Within HSE06 ΔSCF on r2SCAN+rVV10 geometries, a surface Zn atom (bonded to 3 O, and to O of the adsorbate; level with the adsorbate-free surface's top heavy atom) beside intact adsorbed MoO2Cl2 on wurtzite (B4) ZnO with a bare (10-10) surface (coverage 0.75 per nm²) (remark: its lab check passed, but had no case like this; partly dissociated, with a bond stretched by over 18%; its calibration, in a metal, may not carry over; at best metastable, as a reacted form is lower) is found to have an E<sub>B</sub>(Zn 2p3/2) (adsorbate-free surface E<sub>vac</sub> = 0, calibrated to one experimental line) of 1026.38 eV. Within CCSD(T)//ωB97X-D3(BJ), RuCl4 + SiF2 → Ru(SiClF2)Cl3 (insertion, gas phase) (remark: the same calculation in ωB97M-V missed its lab check on transition metals' reaction enthalpies; a ground state's spin is unsure) is found to have a reaction enthalpy ΔH<sub>r</sub> (298 K) of -289.1 kJ mol⁻¹.